Calculated properties

At the r2SCAN level, Mg2InPN4 [Pmn2_1] (at a temperature of 600 K) shows an intragrain lattice thermal conductivity along a for a grain size of 100 nm of 7.2 W/m-K, a lattice thermal conductivity along the b axis within a single 100 nm grain of 4.7 W/m-K and a κL ∥ c (within one 100 nm grain) of 6.3 W/m-K.
At the r2SCAN level, alpha-ruthenium tetraphosphide (at a temperature of 600 K) shows an intragrain lattice thermal conductivity along a for a grain size of 100 nm of 6.4 W/m-K, a lattice thermal conductivity along the b axis within a single 100 nm grain of 6.4 W/m-K and a κL ∥ c (within one 100 nm grain) of 7.4 W/m-K.
According to r²SCAN+U, NiIrSbO6 [P42nm] (at 300 K) has an intragrain lattice thermal conductivity along a for a grain size of 100 nm of 13 W/m-K, a lattice thermal conductivity along the b axis within a single 100 nm grain of 13 W/m-K and a κL ∥ c (within one 100 nm grain) of 15 W/m-K.
According to r2SCAN, PbIn2S4 [Pnma] (at a temperature of 300 K) has an intragrain lattice thermal conductivity along a for a grain size of 100 nm of 0.51 W/m-K, a lattice thermal conductivity along the b axis within a single 100 nm grain of 1.1 W/m-K and a κL ∥ c (within one 100 nm grain) of 0.59 W/m-K.
According to r2SCAN, ErAgW2O8 [C2/m] (at a temperature of 300 K) has an intragrain lattice thermal conductivity along a for a grain size of 100 nm of 1.3 W/m-K, a lattice thermal conductivity along the b axis within a single 100 nm grain of 1.2 W/m-K and a κL ∥ c (within one 100 nm grain) of 1.2 W/m-K.
At the r2SCAN level, SrTiSi2O7 [Cmcm] (at a temperature of 600 K) shows an intragrain lattice thermal conductivity along a for a grain size of 100 nm of 2.8 W/m-K, a lattice thermal conductivity along the b axis within a single 100 nm grain of 1.3 W/m-K and a κL ∥ c (within one 100 nm grain) of 3.0 W/m-K.
At the r2SCAN level, TiV2Se4 [C2/m] (at 600 K) shows an intragrain lattice thermal conductivity along a for a grain size of 100 nm of 2.0 W/m-K, a lattice thermal conductivity along the b axis within a single 100 nm grain of 2.7 W/m-K and a κL ∥ c (within one 100 nm grain) of 1.7 W/m-K.
According to r²SCAN+U, SrCaFe(PO4)2 [P-1] (at a temperature of 600 K) has an intragrain lattice thermal conductivity along a for a grain size of 100 nm of 1.2 W/m-K, a lattice thermal conductivity along the b axis within a single 100 nm grain of 1.3 W/m-K and a κL ∥ c (within one 100 nm grain) of 1.2 W/m-K.
At the r²SCAN+U level, SrCr2SnO6 [R3] (at a temperature of 600 K) shows an intragrain lattice thermal conductivity along a for a grain size of 100 nm of 3.2 W/m-K, a lattice thermal conductivity along the b axis within a single 100 nm grain of 3.2 W/m-K and a κL ∥ c (within one 100 nm grain) of 3.1 W/m-K.
According to r2SCAN, CaY2Ge4O12 [Cmme] (at a temperature of 600 K) has an intragrain lattice thermal conductivity along a for a grain size of 100 nm of 1.7 W/m-K, a lattice thermal conductivity along the b axis within a single 100 nm grain of 1.5 W/m-K and a κL ∥ c (within one 100 nm grain) of 2.0 W/m-K.
At the r2SCAN level, BaSr3Sn2 [Pmc21] (at 600 K) shows an intragrain lattice thermal conductivity along a for a grain size of 100 nm of 0.44 W/m-K, a lattice thermal conductivity along the b axis within a single 100 nm grain of 0.46 W/m-K and a κL ∥ c (within one 100 nm grain) of 0.43 W/m-K.
According to r²SCAN+rVV10, americium triiodide [R-3] (at a temperature of 300 K) has an intragrain lattice thermal conductivity along a for a grain size of 100 nm of 0.31 W/m-K, a lattice thermal conductivity along the b axis within a single 100 nm grain of 0.31 W/m-K and a κL ∥ c (within one 100 nm grain) of 0.20 W/m-K.